r2SCAN predicts that Cu<sub>2</sub>SiSe<sub>3</sub> (space group Imm2) has a density of 5.25 g/cm³, an energy above competing phases of 25 meV/atom, a cohesive energy of 3.69 eV/atom and a states at Fermi level of 0.06 per eV per atom. As measured, Cu2SiSe3 (β, monoclinic, Cc) has a density of 5.15 g/cm³.
PBE predicts that Li<sub>5</sub>AlGe<sub>2</sub> (space group P-6m2) has a density of 2.50 g/cm³, an energy above competing phases of 73 meV/atom, a cohesive energy of 2.62 eV/atom and a states at Fermi level of 0.31 per eV per atom.
PBE gives tetragonal antiperovskite Cr<sub>3</sub>AsN a density of 7.11 g/cm³, an energy above competing phases of 13 meV/atom, a cohesive energy of 4.43 eV/atom and a states at Fermi level of 0.67 per eV per atom.
r2SCAN+U predicts that Ba2MnTiO6 (space group R-3m) has a density of 6.03 g/cm³ and an energy above competing phases of 25 meV/atom.
PBE gives Sc<sub>2</sub>NiB<sub>6</sub> (space group Cmmm) a density of 4.26 g/cm³, an energy above competing phases of 23 meV/atom, a cohesive energy of 6.25 eV/atom and a states at Fermi level of 0.37 per eV per atom.
r2SCAN+rVV10 predicts that CuAlCl<sub>4</sub> (space group Pc) has a density of 2.75 g/cm³, an energy above competing phases of 10 meV/atom and a cohesive energy of 3.63 eV/atom.
r2SCAN+rVV10 predicts that MnSeI (space group Pmmn) has a density of 5.17 g/cm³, an energy above competing phases of 72 meV/atom, a cohesive energy of 3.22 eV/atom and a states at Fermi level of 0.65 per eV per atom.
r2SCAN+U+rVV10 predicts that KV<sub>2</sub>F<sub>7</sub> (space group Imma) has a density of 3.12 g/cm³ and an energy above competing phases of 23 meV/atom.
r2SCAN predicts that BaVS<sub>3</sub> (space group C2/c) has a density of 4.07 g/cm³ and a cohesive energy of 4.66 eV/atom. Experiment gives BaVS3 (hexagonal, P63/mmc) a density of 4.28 g/cm³ (X-ray diffraction).
r2SCAN gives LiGaS<sub>2</sub> (space group I-42d) a density of 2.93 g/cm³, an energy above competing phases of -103 meV/atom and a cohesive energy of 3.77 eV/atom. Experimentally, LiGaS2 (Pna21) has a density of 2.94 g/cm³ (calculated X-ray density).
r2SCAN gives Li<sub>8</sub>Fe<sub>2</sub>Pd<sub>9</sub> (space group P-3m1) a density of 7.17 g/cm³, an energy above competing phases of 32 meV/atom, a cohesive energy of 3.43 eV/atom and a states at Fermi level of 0.37 per eV per atom.
r2SCAN predicts that Cd<sub>3</sub>AsI<sub>3</sub> (space group Pm) has a density of 4.94 g/cm³, an energy above competing phases of -13 meV/atom and a cohesive energy of 1.96 eV/atom.
r2SCAN gives Au<sub>7</sub>B (space group R-3) (non-spin-polarized) a density of 17.41 g/cm³, a cohesive energy of 3.57 eV/atom and a states at Fermi level of 0.226 per eV per atom.
r2SCAN predicts that GdNi<sub>2</sub>Ge<sub>2</sub> (space group I4/mmm) has a density of 8.65 g/cm³, an energy above competing phases of -43 meV/atom, a cohesive energy of 4.91 eV/atom and a states at Fermi level of 0.66 per eV per atom.
r2SCAN predicts that Zr<sub>5</sub>SiSb<sub>3</sub> (space group P6<sub>3</sub>/mcm) has a density of 7.47 g/cm³, an energy above competing phases of -32 meV/atom, a cohesive energy of 5.42 eV/atom and a states at Fermi level of 0.42 per eV per atom.
r2SCAN+rVV10 gives Au<sub>3</sub>Se<sub>2</sub>Br (space group Cmcm) a density of 9.26 g/cm³, an energy above competing phases of 40 meV/atom and a cohesive energy of 3.14 eV/atom.
r2SCAN gives InTaO<sub>3</sub> (space group R-3) a density of 6.48 g/cm³, an energy above competing phases of 68 meV/atom and a cohesive energy of 6.20 eV/atom.
r2SCAN predicts that Li<sub>10</sub>Fe<sub>2</sub>N<sub>7</sub> (space group P1) has a density of 2.50 g/cm³, an energy above competing phases of 62 meV/atom and a cohesive energy of 3.53 eV/atom.
r2SCAN predicts that La<sub>3</sub>Co<sub>4</sub>Ge<sub>4</sub> (space group I4/mmm) has a density of 7.36 g/cm³, an energy above competing phases of 37 meV/atom, a cohesive energy of 4.75 eV/atom and a states at Fermi level of 0.51 per eV per atom.
r2SCAN+rVV10 gives CsRu<sub>2</sub>P<sub>2</sub> (space group I4/mmm) a density of 5.87 g/cm³, an energy above competing phases of -82 meV/atom, a cohesive energy of 4.98 eV/atom and a states at Fermi level of 0.47 per eV per atom.
r2SCAN+U gives Cr<sub>2</sub>F<sub>5</sub> (space group C2/m) a density of 3.31 g/cm³.
r2SCAN+rVV10 predicts that Cs<sub>2</sub>NaAgCl<sub>6</sub> (space group Fm-3m) has a density of 3.61 g/cm³, an energy above competing phases of 49 meV/atom and a cohesive energy of 2.96 eV/atom.
r2SCAN+rVV10 gives Cd<sub>2</sub>Sb<sub>3</sub>Br (space group C2/c) a density of 5.78 g/cm³, an energy above competing phases of 20 meV/atom and a cohesive energy of 2.37 eV/atom.
r2SCAN predicts that Ta3Re3BeSi2 (space group P-62m) has a density of 15.20 g/cm³, an energy above competing phases of -79 meV/atom, a cohesive energy of 7.23 eV/atom and a states at Fermi level of 0.13 per eV per atom.
r2SCAN gives NaCoTiO<sub>4</sub> (space group P2<sub>1</sub>/m) a density of 4.05 g/cm³, an energy above competing phases of 37 meV/atom and a cohesive energy of 5.44 eV/atom.
r2SCAN gives NiZnGe (space group Pnma) a density of 7.64 g/cm³, an energy above competing phases of 19 meV/atom, a cohesive energy of 3.53 eV/atom and a states at Fermi level of 0.40 per eV per atom.
r2SCAN predicts that C15 TaV<sub>2</sub> (space group Fd-3m) has a density of 10.50 g/cm³, an energy above competing phases of 15 meV/atom, a cohesive energy of 5.89 eV/atom and a states at Fermi level of 1.72 per eV per atom.
r2SCAN predicts that ReNCl<sub>2</sub>F<sub>3</sub> (space group P-1) has a density of 3.71 g/cm³, an energy above competing phases of 49 meV/atom and a cohesive energy of 3.94 eV/atom.
r2SCAN predicts that antiperovskite Sc<sub>3</sub>AlC (space group Pm-3m) has a density of 3.16 g/cm³, an energy above competing phases of -159 meV/atom, a cohesive energy of 5.35 eV/atom and a states at Fermi level of 0.09 per eV per atom.
r2SCAN gives Cs4Pb9 (space group R32) a density of 6.00 g/cm³, an energy above competing phases of 34 meV/atom and a cohesive energy of 2.46 eV/atom.
r2SCAN+U predicts that Ca<sub>3</sub>Fe<sub>5</sub>O<sub>11</sub> (space group Pm) has a density of 4.69 g/cm³ and an energy above competing phases of 46 meV/atom.
r2SCAN predicts that LuZr<sub>3</sub>C (space group Pm-3m) has a density of 7.46 g/cm³, an energy above competing phases of 187 meV/atom, a cohesive energy of 6.06 eV/atom and a states at Fermi level of 0.96 per eV per atom.